CuSn2Sb3 (#9), Ga_Sn (site 2 of 2), 1 in every 12 substituted by DFT-LDA (remark: doubtful: it includes the strain energy of another functional's geometry) → substitution energy -0.33 eV